When a (1 0 0)-oriented surface of tetragonal YCu₄Zn₂ (space group I4/mmm) (slab thickness = 9.5 Å) is calculated with vdW-DF-cx (remark: doubtful), the density of electronic states g(E) within roughly 0.2 eV on either side of the Fermi level is 0.404 states/eV per atom.
When a (1 1 0)-oriented surface of tetragonal Zr₅Ti₄Ir₄ (space group I4/m) (slab thickness = 22.4 Å) is calculated with HSE12, the density of electronic states g(E) within roughly 0.2 eV on either side of the Fermi level is 0.403 states/eV per atom.
We ran WC on tetragonal CoPdSi (space group P4/nmm) and found that its density of electronic states g(E) within roughly 0.2 eV on either side of the Fermi level is 0.730 states/eV per atom.
When a (1 1 0)-oriented surface of tetragonal Fe₃AlSi₂ (space group P4/mmm) (slab thickness = 3.9 Å) is calculated with HSE, the density of electronic states g(E) within roughly 0.2 eV on either side of the Fermi level is 0.317 states/eV per atom, the spin polarization near EF is -21.14 % and the max. atomic spin moment ms is 2.813 Bohr magnetons.
We ran r²SCAN on a (110) slab of ScAuAg (around 7 angstroms thick, outermost silver swapped out for cadmium) and found that its density of electronic states g(E) within roughly 0.2 eV on either side of the Fermi level is 0.542 states/eV per atom.
We ran GGA-PBEsol on a (1 0 0)-oriented surface of tetragonal BaCuCrAs₂ (space group I-4m2) (slab thickness = 6.1 Å) and found that its density of electronic states g(E) within roughly 0.2 eV on either side of the Fermi level is 0.423 states/eV per atom and its max. atomic spin moment ms is 2.947 Bohr magnetons.
When a (0 0 1)-oriented surface of orthorhombic Rh₅In₆ (space group Immm) (slab thickness = 20.3 Å) is calculated with r2SCAN+SOC, the density of electronic states g(E) within roughly 0.2 eV on either side of the Fermi level is 0.425 states/eV per atom.
When the (110) surface of CaLa2Pd (space group Pnma) (9.0 Å film) is calculated with r2SCAN+rVV10+SOC, the density of electronic states g(E) within roughly 0.2 eV on either side of the Fermi level is 1.194 states/eV per atom.
We ran HSE on a (100) film of Rh5Ge3 (about 14 Å thick, with Pd for the outermost Rh) and found that its density of electronic states g(E) within roughly 0.2 eV on either side of the Fermi level is 0.372 states/eV per atom.
When a (1 0 0)-oriented surface of CaBe2Ge2-type SrPd₂Sb₂ (slab thickness = 13.9 Å) is calculated with HSEsol, the density of electronic states g(E) within roughly 0.2 eV on either side of the Fermi level is 0.367 states/eV per atom.
When a (001) slab of Cu₂Al (around 11 angstroms thick, outermost aluminum swapped out for silver) is calculated with GGA-PBEsol, the density of electronic states g(E) within roughly 0.2 eV on either side of the Fermi level is 0.323 states/eV per atom.
When a (1 0 0)-oriented surface of monoclinic Ba₃Sr (space group C2/m) (slab thickness = 15.3 Å) is calculated with r²SCAN, the density of electronic states g(E) within roughly 0.2 eV on either side of the Fermi level is 1.532 states/eV per atom.